Simulation summary

| Crystal | Space group | Case | Method | Remark | Result |
|---|---|---|---|---|---|
| Pt3Se4Te2 | - | sheet, parallel bilayer, Se-on-Pt stacking | PBE+D3(BJ) | - | interlayer binding energy of the bilayer 0.547 J/m2 |
| NaLaTiSnO6 | #123 | superlattice period 2 + 2 | DFT (PBEsol) | - | me* 0.68 m₀ |
| BP | - | sheet, two layers, turned 180°, B over a hollow | GFN1-xTB (tight binding) | - | interlayer binding energy of the bilayer 0.748 J/m2 |
| AuPbO2 | P63/mmc | - | TPSS | doubtful: it includes the strain energy of another functional's geometry | heat of formation -0.54 eV/atom |
| TiTaRu2 | #123 | - | rSCAN | doubtful | electronic DOS in a window of about ±0.4 eV centered on the Fermi energy 0.655 states/eV per atom |
| TiSe2 | - | sheet, parallel bilayer, Se-on-Ti stacking | DFT-LDA | doubtful | electron work function 5.61 eV |
| NbS2 | - | sheet, parallel bilayer, S-on-Nb stacking | PBE+D3(BJ) | - | electron work function 6.10 eV |
| ScSbTe3 | - | sheet, 180°-twisted bilayer, Te-on-Sb stacking | DFT-LDA | doubtful: the gap is so narrow that the bands may be crossed or inverted | calculated Eg (direct) 0.050 eV |